Calculated properties

Within PBE, CdHgSe$_{2}$ (space group P$\bar{4}$m2, tetragonal) is found to have a cell length a of 4.413 angstrom, a lattice parameter c of 6.216 angstrom, a density of 6.460 g/cm³, a ⟨d$_{NN}$⟩ of 2.693 angstrom, a minimum distance from Se to its nearest neighbors of 2.686 angstrom and a longest Se bond length in the first coordination shell of 2.711 angstrom. Within PBE, In$_{5}$PAs$_{2}$Sb$_{2}$ (space group R3m, rhombohedral) is found to have a cell length a of 4.470 angstrom, a lattice parameter c of 54.88 angstrom, a density of 5.237 g/cm³, a ⟨d$_{NN}$⟩ of 2.688 angstrom, a minimum distance from As to its nearest neighbors of 2.669 angstrom and a longest As bond length in the first coordination shell of 2.717 angstrom. MgGeNSb (space group P3m1, trigonal) was studied in PBEsol, where its cell length a equals 3.789 angstrom, its lattice parameter c equals 6.586 angstrom, its density equals 4.719 g/cm³ and its ⟨d$_{NN}$⟩ equals 2.121 angstrom. Within PBEsol, IrNi$_{3}$Ge$_{2}$Si$_{2}$ (space group Pm, monoclinic) (biaxially strained by +2% in the (001) plane) is found to have a cell length a of 5.408 angstrom, a cell parameter along the b axis of 3.460 angstrom, a lattice parameter c of 5.705 angstrom, a density of 8.863 g/cm³, a ⟨d$_{NN}$⟩ of 2.339 angstrom and a minimum distance from Ge to its nearest neighbors of 2.374 angstrom. InAlBi$_{2}$ (space group P$\bar{4}$m2, tetragonal) (biaxially strained by +2.4% in the (001) plane) was studied in PBE, where its cell length a equals 4.810 angstrom, its lattice parameter c equals 6.458 angstrom, its density equals 6.221 g/cm³, its ⟨d$_{NN}$⟩ equals 2.866 angstrom, its minimum distance from Bi to its nearest neighbors equals 2.835 angstrom and its longest Bi bond length in the first coordination shell equals 2.962 angstrom. MgSO (space group R3m, rhombohedral) (biaxially strained by +0.8% in the (0001) plane) was studied in PBEsol, where its cell length a equals 3.584 angstrom, its lattice parameter c equals 11.85 angstrom, its density equals 2.735 g/cm³, its ⟨d$_{NN}$⟩ equals 1.888 angstrom, its minimum distance from O to its nearest neighbors equals 1.718 angstrom and its longest O bond length in the first coordination shell equals 1.718 angstrom. Within PBE+D3(BJ), NbMoS$_{4}$ (space group P$\bar{6}$m2, hexagonal) (uniaxially strained by +0.75% along [11$\bar{2}$0]) is found to have a cell length a of 3.224 angstrom, a lattice parameter c of 11.94 angstrom, a density of 4.874 g/cm³, a ⟨d$_{NN}$⟩ of 2.430 angstrom, a minimum distance from Nb to its nearest neighbors of 2.447 angstrom and a longest Nb bond length in the first coordination shell of 2.452 angstrom. Within r²SCAN, SiGe$_{5}$N$_{8}$ (space group Pm, monoclinic) (uniaxially strained by -0.75% along [001]) is found to have a cell length a of 7.973 angstrom, a cell parameter along the b axis of 3.054 angstrom, a lattice parameter c of 7.921 angstrom, a density of 4.983 g/cm³, a ⟨d$_{NN}$⟩ of 1.803 angstrom and a minimum distance from N to its nearest neighbors of 1.731 angstrom.